DFT results

| Compound | Space group | Method | Remark | net magnetic moment μ [Bohr magnetons per atom] |
|---|---|---|---|---|
| CeRu₂Si₂ | I4/mmm, tetragonal | revPBE | in its own antiferromagnetic order | 0.00 |